Simulation summary

Ti₂VS₂Se₄ in P3m1
functional: HSE06
total magnetic moment per atom: 0.12 μ_B/atom

SrNdZnTaO₆ in F4̄3m
functional: PBE
remark: not the ground state
total magnetic moment per atom: 0.30 μ_B/atom